When TaNbAuZn [Cmm2] is calculated with DFT (r2SCAN), the plasma frequency is 5.14 eV, the RMS Fermi velocity is 5.81 ×10⁵ m/s, the ρλ is 11.9 ×10⁻¹⁶ Ω m², the lowest plasma frequency ωp is 4.31 eV, the largest principal plasma frequency is 5.53 eV and the resistivity × MFP along the best axis is 9.97 ×10⁻¹⁶ Ω m².
We ran DFT (r2SCAN) on Ag2In4Sn [Cm] and found that its plasma frequency is 4.45 eV, its RMS Fermi velocity is 6.83 ×10⁵ m/s, its ρλ is 18.0 ×10⁻¹⁶ Ω m², its lowest plasma frequency ωp is 3.83 eV, its largest principal plasma frequency is 5.08 eV and its resistivity × MFP along the best axis is 14.6 ×10⁻¹⁶ Ω m².
We ran DFT (r2SCAN) on BaCa4Rh [C2/c] and found that its plasma frequency is 2.02 eV, its RMS Fermi velocity is 3.05 ×10⁵ m/s, its ρλ is 39.5 ×10⁻¹⁶ Ω m², its lowest plasma frequency ωp is 1.77 eV, its largest principal plasma frequency is 2.40 eV and its resistivity × MFP along the best axis is 28.8 ×10⁻¹⁶ Ω m².
We ran DFT (r2SCAN) on Y3ZnC [Pnma] and found that its plasma frequency is 1.85 eV, its RMS Fermi velocity is 1.97 ×10⁵ m/s, its ρλ is 31.0 ×10⁻¹⁶ Ω m², its lowest plasma frequency ωp is 1.30 eV, its largest principal plasma frequency is 2.26 eV and its resistivity × MFP along the best axis is 20.3 ×10⁻¹⁶ Ω m².
When SrPt3P [P4/nmm] is calculated with DFT (r2SCAN), the plasma frequency is 3.66 eV, the RMS Fermi velocity is 4.62 ×10⁵ m/s, the ρλ is 18.4 ×10⁻¹⁶ Ω m², the lowest plasma frequency ωp is 3.45 eV, the largest principal plasma frequency is 4.04 eV and the resistivity × MFP along the best axis is 14.1 ×10⁻¹⁶ Ω m².
We ran DFT (r2SCAN) on CaMgAuGa [Cmc21] and found that its plasma frequency is 4.37 eV, its RMS Fermi velocity is 6.44 ×10⁵ m/s, its ρλ is 17.5 ×10⁻¹⁶ Ω m², its lowest plasma frequency ωp is 3.59 eV, its largest principal plasma frequency is 5.01 eV and its resistivity × MFP along the best axis is 13.8 ×10⁻¹⁶ Ω m².
When HfMnIn5 [P4/mmm] is calculated with DFT (r2SCAN), the plasma frequency is 3.25 eV, the RMS Fermi velocity is 5.02 ×10⁵ m/s, the ρλ is 25.4 ×10⁻¹⁶ Ω m², the lowest plasma frequency ωp is 3.13 eV, the largest principal plasma frequency is 3.49 eV and the resistivity × MFP along the best axis is 23.0 ×10⁻¹⁶ Ω m².
We ran DFT (r2SCAN) on Mg8NiSn2 [Immm] and found that its plasma frequency is 4.13 eV, its RMS Fermi velocity is 6.71 ×10⁵ m/s, its ρλ is 20.6 ×10⁻¹⁶ Ω m², its lowest plasma frequency ωp is 3.59 eV, its largest principal plasma frequency is 4.83 eV and its resistivity × MFP along the best axis is 16.2 ×10⁻¹⁶ Ω m².
When Ca2NiIrN2 [Pmmm] is calculated with DFT (r2SCAN), the plasma frequency is 4.96 eV, the RMS Fermi velocity is 6.21 ×10⁵ m/s, the ρλ is 13.3 ×10⁻¹⁶ Ω m², the lowest plasma frequency ωp is 0.94 eV, the largest principal plasma frequency is 6.74 eV and the resistivity × MFP along the best axis is 8.96 ×10⁻¹⁶ Ω m².
We ran DFT (r2SCAN) on Zr2Co2Ir [Immm] and found that its plasma frequency is 3.04 eV, its RMS Fermi velocity is 2.74 ×10⁵ m/s, its ρλ is 15.5 ×10⁻¹⁶ Ω m², its lowest plasma frequency ωp is 2.72 eV, its largest principal plasma frequency is 3.32 eV and its resistivity × MFP along the best axis is 13.7 ×10⁻¹⁶ Ω m².
We ran DFT (r2SCAN) on CaPd4ZnSb2 [R-3m] and found that its plasma frequency is 4.49 eV, its RMS Fermi velocity is 5.96 ×10⁵ m/s, its ρλ is 15.8 ×10⁻¹⁶ Ω m², its lowest plasma frequency ωp is 1.99 eV, its largest principal plasma frequency is 5.32 eV and its resistivity × MFP along the best axis is 11.9 ×10⁻¹⁶ Ω m².
When cubic Laves phase SmRu2 is calculated with DFT (r2SCAN), the plasma frequency is 3.88 eV, the RMS Fermi velocity is 3.54 ×10⁵ m/s, the ρλ is 13.0 ×10⁻¹⁶ Ω m² and the degree of transport spin polarisation is -25 %.
When CaIrSiN [P4/nmm] is calculated with DFT (r2SCAN), the plasma frequency is 2.45 eV, the RMS Fermi velocity is 5.13 ×10⁵ m/s, the ρλ is 49.1 ×10⁻¹⁶ Ω m², the lowest plasma frequency ωp is 1.17 eV, the largest principal plasma frequency is 2.89 eV and the resistivity × MFP along the best axis is 36.9 ×10⁻¹⁶ Ω m².
We ran DFT (r2SCAN) on SrTl3 [Pm-3m] and found that its plasma frequency is 7.16 eV, its RMS Fermi velocity is 10.4 ×10⁵ m/s and its ρλ is 10.2 ×10⁻¹⁶ Ω m².
When Cr3Mn [P4/mmm] is calculated with DFT (r2SCAN), the plasma frequency is 3.59 eV, the RMS Fermi velocity is 3.75 ×10⁵ m/s, the ρλ is 15.3 ×10⁻¹⁶ Ω m², the lowest plasma frequency ωp is 2.87 eV, the largest principal plasma frequency is 3.90 eV and the resistivity × MFP along the best axis is 13.3 ×10⁻¹⁶ Ω m².
When Sr2Pd3P3 [Immm] is calculated with DFT (r2SCAN), the plasma frequency is 3.09 eV, the RMS Fermi velocity is 5.22 ×10⁵ m/s, the ρλ is 28.2 ×10⁻¹⁶ Ω m², the lowest plasma frequency ωp is 1.86 eV, the largest principal plasma frequency is 3.70 eV and the resistivity × MFP along the best axis is 21.0 ×10⁻¹⁶ Ω m².
We ran DFT (r2SCAN) on Sc3Zr3PdTe2 [P-62m] and found that its plasma frequency is 3.03 eV, its RMS Fermi velocity is 3.36 ×10⁵ m/s, its ρλ is 18.2 ×10⁻¹⁶ Ω m², its lowest plasma frequency ωp is 1.93 eV, its largest principal plasma frequency is 4.49 eV and its resistivity × MFP along the best axis is 8.28 ×10⁻¹⁶ Ω m².
We ran DFT (r2SCAN) on Ag6InGa2 [P-1] and found that its plasma frequency is 5.92 eV, its RMS Fermi velocity is 10.3 ×10⁵ m/s, its ρλ is 15.4 ×10⁻¹⁶ Ω m², its lowest plasma frequency ωp is 5.24 eV, its largest principal plasma frequency is 6.83 eV and its resistivity × MFP along the best axis is 11.9 ×10⁻¹⁶ Ω m².
We ran DFT (r2SCAN) on Sc2FeGa3 [P-1] and found that its plasma frequency is 1.75 eV, its RMS Fermi velocity is 1.92 ×10⁵ m/s, its ρλ is 34.1 ×10⁻¹⁶ Ω m², its lowest plasma frequency ωp is 1.43 eV, its largest principal plasma frequency is 2.13 eV and its resistivity × MFP along the best axis is 25.8 ×10⁻¹⁶ Ω m².
When Y3Rh2Ge3 [Cmcm] is calculated with DFT (r2SCAN), the plasma frequency is 2.89 eV, the RMS Fermi velocity is 4.08 ×10⁵ m/s, the ρλ is 26.4 ×10⁻¹⁶ Ω m², the lowest plasma frequency ωp is 2.04 eV, the largest principal plasma frequency is 3.83 eV and the resistivity × MFP along the best axis is 17.5 ×10⁻¹⁶ Ω m².
We ran DFT (r2SCAN) on MgRh3Ga2 [P-3m1] and found that its plasma frequency is 4.74 eV, its RMS Fermi velocity is 7.60 ×10⁵ m/s, its ρλ is 18.3 ×10⁻¹⁶ Ω m², its lowest plasma frequency ωp is 3.74 eV, its largest principal plasma frequency is 5.17 eV and its resistivity × MFP along the best axis is 16.0 ×10⁻¹⁶ Ω m².
We ran DFT (r2SCAN) on Ca2Pt4AuSi3 [P-4m2] and found that its plasma frequency is 4.76 eV, its RMS Fermi velocity is 5.67 ×10⁵ m/s, its ρλ is 12.7 ×10⁻¹⁶ Ω m², its lowest plasma frequency ωp is 3.84 eV, its largest principal plasma frequency is 5.16 eV and its resistivity × MFP along the best axis is 10.5 ×10⁻¹⁶ Ω m².
When Mg2IrPd [P4/mmm] is calculated with DFT (r2SCAN), the plasma frequency is 5.93 eV, the RMS Fermi velocity is 8.62 ×10⁵ m/s, the ρλ is 12.9 ×10⁻¹⁶ Ω m², the lowest plasma frequency ωp is 5.67 eV, the largest principal plasma frequency is 6.05 eV and the resistivity × MFP along the best axis is 12.2 ×10⁻¹⁶ Ω m².
We ran DFT (r2SCAN) on Heusler LuPd2Sn and found that its plasma frequency is 4.96 eV, its RMS Fermi velocity is 6.62 ×10⁵ m/s and its ρλ is 13.8 ×10⁻¹⁶ Ω m².